Computed values

Task: estimate the rVV10 result for the Cd_Hg defect in montroydite (mercury monoxide) [Pnma] (1 in 16).
Answer: substitution energy -1.23 eV

Q: What does PBEsol give for the Si_Ga defect (site 3 of 4) in In3Ga4PAs6 [Cm] (1 in 12) (remark: doubtful)?
A: The substitution energy is 1.13 eV.